Simulation summary

* In3As2Sb (I-4m2, No. 119), Si_Sb center, on 1 of 5 sublattice sites: revPBE (remark: doubtful) total spin magnetic moment of the cell 0.373 μB, largest single-site spin moment (m_max) 0.070 μB
* ordered MgSn0.5Si0.5N2 (I-4, No. 82), neutral Va_Sn center, supercell size: 32 atoms: PW91 total spin magnetic moment of the cell 4 μB, largest single-site spin moment (m_max) 0.701 μB
* ordered Sc0.75In0.25N (I4/mmm, No. 139), neutral Va_Sc center (site 1 of 2), supercell size: 32 atoms: PBE (remark: doubtful: the moment doesn't fit the electron count, so bands are partly filled on this k-mesh) total spin magnetic moment of the cell 1.131 μB, largest single-site spin moment (m_max) 0.099 μB
* zinc-blende gallium arsenide (F-43m, No. 216), neutral As_Ga center, supercell size: 54 atoms: PBE0 total spin magnetic moment of the cell 0.000 μB, largest single-site spin moment (m_max) 0.000 μB
* Ca3AsSb (Pmm2, No. 25), La_Ca center (6-fold site), ε_biaxial = -1%, strain plane (001) in the ordered-cell basis, La doping level 8.33%: rSCAN (remark: doubtful: the moment doesn't fit the electron count, so bands are partly filled on this k-mesh) total spin magnetic moment of the cell 0.846 μB, largest single-site spin moment (m_max) 0.073 μB
* TiGeO4 (Cmmm, No. 65), neutral Va_Ge center, supercell size: 24 atoms: PBE total spin magnetic moment of the cell 4 μB
* ordered Sn0.375Si0.625 (P-43m, No. 215), neutral Va_Si center (next to 1 Si and 3 Sn), supercell size: 32 atoms: PBE (remark: doubtful) total spin magnetic moment of the cell 0.371 μB, largest single-site spin moment (m_max) 0.077 μB
* LiLa4CuO8 (Cmmm), neutral F interstitial, 28-atom cell: HSEsol total spin magnetic moment of the cell 1 μB, largest single-site spin moment (m_max) 0.167 μB
* BaCd2P2 (P-3m1, No. 164), neutral Va_P center, supercell size: 30 atoms: PBEsol (remark: doubtful) total spin magnetic moment of the cell 0.331 μB, largest single-site spin moment (m_max) 0.062 μB
* ordered Sn0.0625Ge0.0625Si0.875 (Cm, No. 8), neutral Va_Si center (site 5 of 10), supercell size: 32 atoms: r2SCAN (remark: doubtful) total spin magnetic moment of the cell 0.195 μB, largest single-site spin moment (m_max) 0.032 μB
* ZrCl4 (P-1), S substituting for Cl (2-fold site), 1 in 24: LDA total spin magnetic moment of the cell 1 μB, largest single-site spin moment (m_max) 0.401 μB
* SnGeSiN4 (Pm, No. 6), Bi_Ge center (site 2 of 2), on 1 of 4 sublattice sites: r2SCAN (remark: doubtful) total spin magnetic moment of the cell 0.993 μB
* GaB4P5 (Cm), neutral P vacancy (site 1 of 5), 30-atom cell: PBE+D3(BJ) (remark: doubtful) total spin magnetic moment of the cell 0.996 μB
* Hf2N2S (P-3m1, No. 164), C_N center, dopant: C, 25%: r2SCAN (remark: doubtful: the moment doesn't fit the electron count, so bands are partly filled on this k-mesh) total spin magnetic moment of the cell 0.781 μB, largest single-site spin moment (m_max) 0.352 μB
* Al2Se2ClBr (Pmm2), Sb substituting for Se (site 1 of 2), under -1.2% of biaxial strain in the (001) plane (on the ordered crystal's own axes), 12.5% Sb: B3LYP (remark: doubtful) total spin magnetic moment of the cell 0.500 μB, largest single-site spin moment (m_max) 0.126 μB
* Zr3Ge3N8 (R3), neutral N vacancy (next to 1 Ge and 2 Zr), 28-atom cell: revTPSS total spin magnetic moment of the cell 0.997 μB, largest single-site spin moment (m_max) 0.223 μB
* ordered In0.125Ga0.125Al0.75N (Pm, No. 6), neutral Va_N center (site 4 of 8), supercell size: 32 atoms: PBE (remark: doubtful: the moment doesn't fit the electron count, so bands are partly filled on this k-mesh) total spin magnetic moment of the cell 0.519 μB, largest single-site spin moment (m_max) 0.137 μB
* cobalt fluoride (P42/mnm, No. 136), Cu_Co center, on 1 of 8 sublattice sites: PBE (remark: doubtful: the moment doesn't fit the electron count, so bands are partly filled on this k-mesh) total spin magnetic moment of the cell 2.492 μB, largest single-site spin moment (m_max) 2.631 μB
* InGa5P6 (P1), neutral Ga vacancy (site 4 of 5), 24-atom cell: PBE (remark: doubtful) total spin magnetic moment of the cell 0.222 μB, largest single-site spin moment (m_max) 0.037 μB
* ordered Sn0.2Si0.8C (I-4m2, No. 119), B_C center (site 3 of 3), dopant: B, 10%: LDA (remark: doubtful) total spin magnetic moment of the cell 0.378 μB, largest single-site spin moment (m_max) 0.108 μB
* Ba2ZrTiO6 (Fm-3m), Sb substituting for Zr, 1 in 4: r2SCAN (remark: doubtful) total spin magnetic moment of the cell 0.408 μB, largest single-site spin moment (m_max) 0.112 μB
* ordered Hf0.75Zr0.25O2 (Amm2, No. 38), Ta_Hf center (site 1 of 2), on 1 of 6 sublattice sites: r2SCAN total spin magnetic moment of the cell 1 μB
* TiSiC2 (P3m1, No. 156), Sb_Si center (site 1 of 2), on 1 of 8 sublattice sites: PBE total spin magnetic moment of the cell 1 μB, largest single-site spin moment (m_max) 0.088 μB
* inverse spinel MgGa2O4 (Imma), Zn substituting for Ga (4-fold site), 1 in 16: LDA total spin magnetic moment of the cell 0.925 μB, largest single-site spin moment (m_max) 0.156 μB
* TaNbO5 (P2/m, No. 10), N_O center (next to 2 Nb), on 1 of 20 sublattice sites: PBE total spin magnetic moment of the cell 0.999 μB
* GeSi2 (P3m1, No. 156), P_Si center (site 7 of 8), dopant: P, 12.5%: PBE0 (remark: doubtful) total spin magnetic moment of the cell 0.040 μB, largest single-site spin moment (m_max) 0.010 μB
* ordered InP0.4As0.2Sb0.4 (Cm, No. 8), neutral Va_In center (next to 1 P and 3 Sb), supercell size: 30 atoms: PBEsol (remark: doubtful: the moment doesn't fit the electron count, so bands are partly filled on this k-mesh) total spin magnetic moment of the cell 0.778 μB, largest single-site spin moment (m_max) 0.112 μB
* Zn3Pb5O8 (P4mm), Ga substituting for Pb (site 1 of 5), 1 in 10: PBE+D3 (remark: doubtful) total spin magnetic moment of the cell 0.376 μB, largest single-site spin moment (m_max) 0.079 μB
* ordered WS0.25Se1.75 (P3m1, No. 156), In_W center (site 1 of 4), on 1 of 12 sublattice sites: r²SCAN+rVV10 (remark: doubtful: the moment doesn't fit the electron count, so bands are partly filled on this k-mesh) total spin magnetic moment of the cell 0.750 μB, largest single-site spin moment (m_max) 0.222 μB
* ordered BiSbS1.5Te1.5, Br_S center (next to 3 Sb) in a sheet, on 1 of 6 sublattice sites: PBE+D4 (remark: doubtful) total spin magnetic moment of the cell 0.326 μB, largest single-site spin moment (m_max) 0.060 μB
* Li2TaPO6 (R3, No. 146), W_P center, on 1 of 4 sublattice sites: LDA (remark: doubtful) total spin magnetic moment of the cell 0.325 μB, largest single-site spin moment (m_max) 0.152 μB
* MgCdZnO3 (Imm2, No. 44), Cu_Cd center, on 1 of 5 sublattice sites: r²SCAN+rVV10 total spin magnetic moment of the cell 1 μB, largest single-site spin moment (m_max) 0.646 μB